DFT results

Ta8Ge (No. 139) by DFT-PBEsol => E_form -0.06 eV atom⁻¹